Simulation summary

Calculations on monoclinic TaInO4 (C2/m) ([010] axis strained uniaxially by -0.75%) with r2SCAN yield a longest distance from Ta to its first shell of neighbours of 2.264 Å and a mean transverse strain of 0.240 %. With r2SCAN, we obtain for orthorhombic TaGaO4 (Cmmm) ([100] axis strained uniaxially by +1%) a longest distance from Ta to its first shell of neighbours of 1.992 Å and a mean transverse strain of -0.106 %. Calculations on monoclinic RuTa5 (C2/m) ([010] axis strained uniaxially by -3%) with r2SCAN yield a longest distance from Ta to its first shell of neighbours of 3.354 Å and a mean transverse strain of 1.139 %. Calculations on orthorhombic TaSi (Pnma) ([001] axis strained uniaxially by +0.5%) with r2SCAN yield a longest distance from Ta to its first shell of neighbours of 2.691 Å and a mean transverse strain of -0.159 %. Calculations on orthorhombic NbTaGe (Fmmm) ([001] axis strained uniaxially by +2%) with r2SCAN yield a longest distance from Ta to its first shell of neighbours of 3.362 Å and a mean transverse strain of -0.579 %. Calculations on M'-TaYO4 (under biaxial strain of -1% in the (010) plane) with r2SCAN yield a longest distance from Ta to its first shell of neighbours of 2.201 Å and a strain normal to the (010) plane of 0.976 %. With r2SCAN, we obtain for beta-TaNO (P2_1/c) (under biaxial strain of +2% in the (001) plane) a longest distance from Ta to its first shell of neighbours of 2.204 Å and a strain normal to the (001) plane of -1.407 %. Calculations on B-Ta2O5 (C2/c) (at 9 GPa) with r2SCAN yield a longest distance from Ta to its first shell of neighbours of 2.130 Å and a change in volume of -6.049 %. Calculations on orthorhombic W3Ta (Immm) (under biaxial strain of -2% in the (001) plane) with r2SCAN yield a longest distance from Ta to its first shell of neighbours of 2.811 Å and a strain normal to the (001) plane of 1.880 %. With r2SCAN, we obtain for orthorhombic Ta2Ba2O7 (Imma) a longest distance from Ta to its first shell of neighbours of 2.035 Å. Calculations on orthorhombic Ru2WNbTa2 (Cmmm) with r2SCAN yield a longest distance from Ta to its first shell of neighbours of 2.746 Å. Calculations on orthorhombic ordered Ta0.5Nb0.5As0.5P0.5 (Pmm2) with r2SCAN yield a longest distance from Ta to its first shell of neighbours of 2.614 Å. Calculations on Ti2TaMo3 (Cmmm) with r2SCAN yield a longest distance from Ta to its first shell of neighbours of 2.766 Å. With r2SCAN, we obtain for monoclinic ordered SrTa0.5Nb0.5F7 (Pm) (under biaxial strain of +1.5% in the (001) plane) a longest distance from Ta to its first shell of neighbours of 2.014 Å and a strain normal to the (001) plane of -1.114 %. With r2SCAN, we obtain for M-type TaLuO4 (C2/c) ([001] axis strained uniaxially by -1.5%) a longest distance from Ta to its first shell of neighbours of 1.939 Å and a mean transverse strain of 0.476 %. With r²SCAN+D3(BJ), we obtain for monoclinic PtTaSe3Te (Cm) (under biaxial strain of -3.6% in the (100) plane) a longest distance from Ta to its first shell of neighbours of 2.942 Å and a strain normal to the (100) plane of 3.902 %. Calculations on In2TaNbO8 (P2) (-1.5% biaxial strain in the (010) plane) with r2SCAN yield a longest distance from Ta to its first shell of neighbours of 2.128 Å and a strain normal to the (010) plane of 1.631 %. Calculations on orthorhombic ordered Ta0.5Nb0.5P (Pmm2) with r2SCAN yield a longest distance from Ta to its first shell of neighbours of 2.540 Å. With PBEsol, we obtain for orthorhombic RhIr2Ta3Zr6 (Cmmm) a longest distance from Ta to its first shell of neighbours of 3.410 Å. Calculations on orthorhombic Ni5Ta (Cmmm) (under biaxial strain of -2.25% in the (001) plane) with r2SCAN yield a longest distance from Ta to its first shell of neighbours of 2.565 Å and a strain normal to the (001) plane of 2.630 %. With r2SCAN, we obtain for weberite-type TaLa3O7 ([100] axis strained uniaxially by +1%) a longest distance from Ta to its first shell of neighbours of 1.997 Å and a mean transverse strain of -0.391 %. With r2SCAN, we obtain for orthorhombic PtTa (Cmcm) (under biaxial strain of +3% in the (010) plane) a longest distance from Ta to its first shell of neighbours of 2.886 Å and a strain normal to the (010) plane of -2.341 %.